Computed values

According to PBEsol, MoAgCl6 in R-3 has a theoretical E_gap of 0.00 eV.